BEEF-vdW predicts that Cl1 Sb1 Sr2 (R-3m, #166) (remark: without LO-TO splitting) has an ω_max(Γ) of 134 1/cm.
r²SCAN gives C1 Si3 Sn2 (Imm2, #44) (+0.75% equibiaxial strain in (100)) (remark: without LO-TO splitting) an ω_max(Γ) of 517 1/cm.
GGA-PBEsol predicts that Ag1 Cu1 Rb2 Se4 Zn2 (C2/m, #12) (remark: without LO-TO splitting) has an ω_max(Γ) of 314 1/cm.
HSE gives BaAg5 (F-43m) (remark: without LO-TO splitting) an ω_max(Γ) of 179 1/cm.
MACE-MPA-0 (machine-learned potential) gives MnGa (P213) (at 5 GPa) (remark: without LO-TO splitting) an ω_max(Γ) of 250 1/cm.
GGA-PBEsol predicts that GeSi3O8 (P-4) (remark: without LO-TO splitting) has an ω_max(Γ) of 1125 1/cm.
GGA-PBEsol predicts that Al5 As4 In2 P3 (R3m, #160) (-4.5% [0001] uniaxial strain, lateral dimensions fixed) (remark: without LO-TO splitting) has an ω_max(Γ) of 472 1/cm.
MACE-MPA-0 (machine-learned potential) gives Al5 Ru1 (P-62m, #189) (remark: without LO-TO splitting) an ω_max(Γ) of 394 1/cm.
HSE06+D3 predicts that Br1 H1 I1 Y1 (P63mc, #186) (-1% uniaxial deformation along [0001]) (remark: without LO-TO splitting) has an ω_max(Γ) of 1020 1/cm.
HSE predicts that Pd2 Ti1 (I4/mmm, #139) (+3% [100] uniaxial strain, lateral dimensions fixed) (remark: without LO-TO splitting) has an ω_max(Γ) of 207 1/cm.
GGA-PBEsol gives Al1 P1 Se1 Zn1 (R3m, #160) (+0.8% equibiaxial strain in (0001)) (remark: without LO-TO splitting) an ω_max(Γ) of 427 1/cm.
HSE gives Si1 Zr2 (I4/mcm, #140) (-0.8% equibiaxial strain in (001)) (remark: without LO-TO splitting) an ω_max(Γ) of 350 1/cm.
optPBE-vdW predicts that Au3 Bi2 Cs1 Na2 (R-3m, #166) (remark: doubtful: it relaxed to a cell whose proportions differ from the given one's by over 8%; without LO-TO splitting) has an ω_max(Γ) of 154 1/cm.
PET-OMAD-S (machine-learned potential) predicts that As1 Au3 Te4 (I-42m, #121) (+2.25% equibiaxial strain in (001)) (remark: without LO-TO splitting) has an ω_max(Γ) of 175 1/cm.
GGA-PBEsol predicts that Ni2 Sb1 Zn1 (Fm-3m, #225) (remark: without LO-TO splitting) has an ω_max(Γ) of 180 1/cm.
r2SCAN+D3(BJ) predicts that Bi2 O4 Sr1 (C2/m, #12) (-1% uniaxial deformation along [001]) (remark: without LO-TO splitting) has an ω_max(Γ) of 679 1/cm.
vdW-DF-C09 gives Ba2 S1 Te1 (P4/mmm, #123) (remark: without LO-TO splitting) an ω_max(Γ) of 147 1/cm.
SG4 predicts that C1 Ti3 Zn1 (Pm-3m, #221) (remark: without LO-TO splitting) has an ω_max(Γ) of 727 1/cm.
HSE gives β-MoB (Cmcm) (+0.8% biaxial strain in the (001) plane) (remark: without LO-TO splitting) an ω_max(Γ) of 704 1/cm.
HSE predicts that C3 Ca3 Se1 (Cmmm, #65) (+1.5% [010] uniaxial strain, lateral dimensions fixed) (remark: without LO-TO splitting) has an ω_max(Γ) of 1666 1/cm.
GGA-PBEsol gives CuPSe (Pmn21) (remark: without LO-TO splitting) an ω_max(Γ) of 366 1/cm.
r2SCAN+rVV10 gives S1 Se1 Sn4 Te2 (Pm, #6) (in the Ge4SSeTe2 lattice) (remark: without LO-TO splitting) an ω_max(Γ) of 268 1/cm.
HSEsol predicts that Pd3Se2 (R32) (remark: without LO-TO splitting) has an ω_max(Γ) of 232 1/cm.
r²SCAN predicts that As2 Mg1 S6 (C2/m, #12) (remark: doubtful: it relaxed to a cell whose proportions differ from the given one's by over 8%; without LO-TO splitting) has an ω_max(Γ) of 446 1/cm.
BEEF-vdW gives Ba2 O7 P2 (C2/m, #12) (remark: without LO-TO splitting) an ω_max(Γ) of 1035 1/cm.
HSE gives C2 V2 Zr1 (R-3m, #166) (remark: without LO-TO splitting) an ω_max(Γ) of 643 1/cm.
EAM (force field) predicts that Au3 Cu1 (I4/mmm, #139) (+2.4% equibiaxial strain in (100)) (remark: without LO-TO splitting) has an ω_max(Γ) of 170 1/cm.
GGA-PBEsol gives In2 Pb1 Sn1 (I-4m2, #119) (-2% uniaxial deformation along [010]) (remark: without LO-TO splitting) an ω_max(Γ) of 106 1/cm.
PET-OMAD-S (machine-learned potential) predicts that Cu3 Ir1 Mg6 Rh2 (C2/m, #12) (remark: without LO-TO splitting) has an ω_max(Γ) of 338 1/cm.
r2SCAN+rVV10 gives S3 Se1 Sn1 Ta1 (P3m1, #156) (remark: without LO-TO splitting) an ω_max(Γ) of 359 1/cm.
PET-MAD-S 1.6 (machine-learned potential) gives CdHg2ZnTeS3 (Amm2) (+4.5% shear strain between [010] and [001]) (remark: without LO-TO splitting) an ω_max(Γ) of 286 1/cm.
DFT-LDA predicts that Br2 O2 Pb2 Zn1 (C2/m, #12) (in the Pb2ZnO2I2 lattice) (remark: without LO-TO splitting) has an ω_max(Γ) of 518 1/cm.